Calculated properties

Formula & Symmetry & System & Theory & Remark & Result \\
\hline
F on O's site in amorphous In2O3 & - & at an O site originally bonded to In at 2.12 Å, In at 2.12 Å, In at 2.18 Å, In at 2.25 Å & DD-PBE0 & a learned potential made the glass; not checked against measurements; one site in one model; one of its charges may have a lower form; the ion has left its site, so it's more like an interstitial near a neutral vacancy & (+/-) transition level below the conduction band -1.32 eV \\
one F atom replacing one O atom in a-Ga$_2$O$_3$ & - & at an O site originally bonded to Ga at 1.84 Å, Ga at 1.84 Å, Ga at 1.91 Å & HISS & a learned potential made the glass; not checked against measurements; one site in one model; one of its charges may have a lower form; may include the glass's own relaxation; the ion has left its site, so it's more like an interstitial near a neutral vacancy; includes a lasting rearrangement of the glass & (+/-) transition level below the conduction band 0.49 eV \\
interstitial O in amorphous InGaZnO4 of low density (5.53 g/cm³) & - & at a site where it rests at charge 0 as a peroxide ion, with O bonded to Zn at 2.00 Å, In at 2.16 Å, and O bonded to Zn at 2.06 Å, Zn at 2.11 Å, In at 2.28 Å & HISS & a learned potential made the glass; not checked against measurements, and a related check on crystals missed; one site in one model; includes a lasting rearrangement of the glass & (0/2-) transition level below the conduction band 1.23 eV; (0/2-) transition level above the valence band 2.21 eV \\
orthorhombic Sb2Se3 & Pnma & P on Sb's site, on the 4c site with 6 Se neighbours at a mean 2.95 Å & HSE06 & a charge may not be stable & (0/2-) transition level below the conduction band 0.12 eV \\